First-principles data

According to DD-PBE0 on HSE06 geometries, B on Si's site next to P on Si's site in alpha-quartz SiO2 (P3221) (charge -1, spin 1/2, about C1 symmetry, nucleus: O with 1 P at 1.61 Å and 1 Si at 1.62 Å, 1.61 Å from the atom with the most spin, the higher in isotropic coupling's size of 2 such) (remark: this charge is never the stable one) has an isotropic ¹⁷O hyperfine coupling a of -23.2 MHz, an axial ¹⁷O hyperfine coupling b (A∥ = a + 2b) of -4.68 MHz, a quadrupole coupling eQVzz/h of ¹⁷O of -7.75 MHz and a net spin on the atom (in its Voronoi cell) of 0.028 electrons.